fluorinated w-ZnO(101̄0), 11.9 F nm⁻², surface Zn atom (bonded to 3 F and O, and to Cl of the adsorbate; 1.3 Å below the adsorbate-free surface's top heavy atom) beside intact adsorbed MoO2Cl2, coverage 0.75 per nm² / r2SCAN ΔSCF on r2SCAN+rVV10 geometries (remark: its lab check passed, but had no case like this; the surface is metastable, as it has a lower form; partly dissociated, with a bond stretched by over 18%; at best metastable, as a reacted form is lower; a bond of the surface opens) / Zn 2p3/2 relative binding energy (substrate line set to zero) 0.37 eV / ΔBE_initial(Zn 2p3/2) vs. substrate peak -0.40 eV / screening component of the substrate-referenced zinc 2p3/2 binding-energy shift 0.77 eV